With rev-vdW-DF2, we obtain for the band of the antisymmetric Ge-H stretch of GeH3 bonded to Ge (mixed with the antisymmetric Ge-H stretch of GeH3 bonded to Si; 2 modes per cell) at the reacting site after the step Ge2H6(g) → GeH3* + GeH3* (at neighbouring atoms of two dimers in one row (bare Si and bare Ge)) on otherwise H-passivated Si(001)-(2×1) surface (2.4 nm² surface cell) (remark: the product may have lower forms) a harmonic wavenumber (intensity-weighted mean) of 2061 cm-1.